Calculated properties

We ran r2SCAN+rVV10 on neptunyl fluoride(0001) (R-3m) (terminated by O over NpF<sub>2</sub>, from the bulk band edges) and found that its CBM depth below vacuum is 7.2 eV. We ran HSE06 on potassium monofluorophosphate(001) (Pnma) (terminated by O (out of OF) over F (out of OF), K, P, 2 O, K, K, 2 O, P, K, OF, OF and K, from the bulk band edges) and found that its CBM depth below vacuum is 0.8 eV. When the (001) surface of Rb2S5 (P212121) (ending in S over RbS, from the bulk band edges) is calculated with r2SCAN+rVV10, the CBM depth below vacuum is 2.8 eV. When Ag1 F5 Pt1(010) (C2/c) (terminated by 2 F over Ag, from the bulk band edges) is calculated with HSE06, the CBM depth below vacuum is 6.4 eV. We ran HSE06 on Cu1 In1 Si1 Te4(001) (I-4) (terminated by a half-occupied layer of Te over CuIn, from the bulk band edges) and found that its CBM depth below vacuum is 3.2 eV. We ran r2SCAN+U on the (01-12) surface of Cs2KVF6 (R-3m) (ending in F over 2 Cs, from the bulk band edges) and found that its CBM depth below vacuum is 1.9 eV. We ran HSE06 on calcite-type chromium borate(01-18) (terminated by O over CrBO, from the bulk band edges) and found that its CBM depth below vacuum is 3.2 eV. When the (40-3) surface of Bi2Ti4O11 (C2/m) (ending in O over O and O, from the bulk band edges) is calculated with r²SCAN, the CBM depth below vacuum is 4.9 eV. We ran r²SCAN on gamma-lithium thiophosphate(100) (terminated by Li over S, from the bulk band edges) and found that its CBM depth below vacuum is 2.3 eV. When C<sub>12</sub>H<sub>12</sub>CdN<sub>12</sub>(001) (P-1) (terminated by N over C (out of CH) and C, from the bulk band edges) is calculated with r2SCAN+rVV10, the CBM depth below vacuum is 2.8 eV. We ran HSE06 on Cu2 S2 Se2 Si1 Zn1(111) (Fmm2) (terminated by a half-occupied layer of Zn over Se, from the bulk band edges) and found that its CBM depth below vacuum is 3.2 eV. We ran r²SCAN on Ba1 Ga1 O5 Sb1(100) (C2/c) (terminated by O over O and BaGaSbO, from the bulk band edges) and found that its CBM depth below vacuum is 4.0 eV.